Calculated properties

PET-OMat-S (machine-learned potential) gives tetragonal KBaI2Br in P4/mmm, No. 123 (at 1.5 GPa) an enthalpy difference with respect to the Pmmm structure of 43.63 meV per atom.